First-principles data

Q: What does HISS give for nitrogen on the oxygen site with added hydrogen near the interface of a-HfO2 on a-In2O3 (0.6 Å into the amorphous In2O3 from interface 1) (remark: one site in one model; a metastable level in HSE06; the glass itself may hold the carrier; the passivant doesn't stay bonded at the defect; its depth differs with its charge; the same calculation in HSE06 missed its lab check)?
A: The (+1/0) charge transition level above the a-In2O3 VBM is 2.11 eV.